Calculations on a shorted capacitor of wurtzite Al0.67Sc0.33N (0001) between Mo(110) electrodes (8 cation planes thick, ordered alloy with zigzag chains of the rarer cation, bcc Mo strained to fit the film, abrupt single-domain model, with Ta in place of the metal of the electrode's first plane at its top interface, polarized toward the top interface) with RPBE on r2SCAN+rVV10 geometries (remark: not checked against measurements) yield a shift of the top interface's electron barrier from the unmodified interface's of 0.03 eV.